optB88-vdW gives the (010) surface of monoclinic intermetallic AgGa4Al3 [C2/m] (slab thickness = 5.8 Å) (remark: doubtful: it includes the strain energy of another functional's geometry) a surface energy γ of 0.70 J m⁻².